Calculated properties

K3CeU2O9 (P3m1); r2SCAN+U; nearest neighbours (U–O) 2.06 Å; nearest neighbours (Ce–O) 2.21 Å; nearest neighbours (K–O) 3.04 Å
RbAuUTeSe2 (Cmcm); r2SCAN+rVV10; nearest neighbours (Au–Se) 2.60 Å; nearest neighbours (Au–Te) 2.76 Å; nearest neighbours (U–Se) 2.88 Å; nearest neighbours (Rb–Se) 3.49 Å
Sr2TbInS5 (Cmc2_1); DFT-r2SCAN; nearest neighbours (In–S) 2.40 Å; nearest neighbours (Tb–S) 2.69 Å; nearest neighbours (Sr–S) 2.99 Å
Bi2SnS4 (C2/m); r2SCAN+rVV10; nearest neighbours (Bi–S) 2.70 Å; nearest neighbours (Sn–S) 2.81 Å
Gd3AlVS7 (P6_3); DFT-r2SCAN; nearest neighbours (Al–S) 2.23 Å; nearest neighbours (V–S) 2.50 Å; nearest neighbours (Gd–S) 2.78 Å
CaNi2P4 (I4/mmm); DFT-r2SCAN; nearest neighbours (Ni–P) 2.19 Å; nearest neighbours (Ca–P) 3.03 Å
Ba2PtCmO6 (Fm-3m); DFT-r2SCAN; nearest neighbours (Pt–O) 2.00 Å; nearest neighbours (Cm–O) 2.22 Å; nearest neighbours (Ba–O) 2.99 Å
YSbSe3 (R-3); r2SCAN+rVV10; nearest neighbours (Sb–Se) 2.80 Å; nearest neighbours (Y–Se) 2.82 Å
Cu2NiTe3 (P2_1/m); r2SCAN+rVV10; nearest neighbours (Ni–Te) 2.47 Å; nearest neighbours (Cu–Te) 2.55 Å
LaMg3P3 (R-3); DFT-r2SCAN; nearest neighbours (Mg–P) 2.56 Å; nearest neighbours (La–P) 3.00 Å
Sc2SnSe (Pmmn); DFT-r2SCAN; nearest neighbours (Sc–Se) 2.74 Å; nearest neighbours (Sc–Sn) 2.88 Å
K3LuAs2 (Ibam); r2SCAN+rVV10; nearest neighbours (Lu–As) 2.76 Å; nearest neighbours (K–As) 3.28 Å
KLiCuBr3 (C2/m); r2SCAN+rVV10; nearest neighbours (Li–Br) 2.39 Å; nearest neighbours (Cu–Br) 2.43 Å; nearest neighbours (K–Br) 3.14 Å
CaNi2Rh3 (P6/mmm); DFT-r2SCAN; nearest neighbours (Ni–Rh) 2.49 Å; nearest neighbours (Ca–Ni) 3.00 Å
MgIrGa (P-6m2); DFT-r2SCAN; nearest neighbours (Ir–Ga) 2.46 Å; nearest neighbours (Mg–Ir) 2.89 Å
Sc2HfCuAu2Zn3 (Amm2); DFT-r2SCAN; nearest neighbours (Cu–Zn) 2.49 Å; nearest neighbours (Au–Zn) 2.72 Å; nearest neighbours (Hf–Au) 2.80 Å; nearest neighbours (Sc–Au) 2.81 Å